1. 4H-SiC in P6₃mc, point defect V_Si, 4H polytype, charge -3, spin 1/2, on the quasi-cubic site of Si, about Cs symmetry: DD-PBE0 on HSE06 geometries net spin on all the C atoms 0.95 electrons, net spin on all the Si atoms 0.05 electrons